According to PBEsol, MnFe₂Si₃ (space group Cmmm, orthorhombic) has a lattice constant a of 4.787 Å, a b-axis lattice constant of 8.394 Å, a c lattice constant of 3.849 Å, a D_calc of 5.388 g/cc and a mean NN distance of 2.377 Å.